Within DFT (r2SCAN), an isolated B solute atom in ordered Zr0.25Ti0.75N [Cmmm, orthorhombic] is found to have an E_sol(B_N) of -0.50 eV, an E_sol(B_N) at the solubility limit of 0.69 eV and a volume change per B atom substituting for N of 3.4 Å³.